Simulation summary

According to PET-OMat-S (machine-learned potential), PdNi2P [Cmcm] has a mean atomic volume of 12.1 Å^3/atom.